Calculated properties

* CsCrTe<sub>2</sub> [R-3m, no. 166]: r2SCAN meta-GGA electron band mass 0.78 m_0